Computed values

At the DFT-r2SCAN level, lanthanum indate (P6_3/mmc) (-3% uniaxial strain along [11-20]) shows a low-frequency dielectric constant of 19.3. In experiments on unstrained LaInO3 (perovskite, Pnma), the static permittivity is 39. According to DFT-HSE06, TaTiW8 (P-1) has a formation enthalpy of -0.05 eV/atom.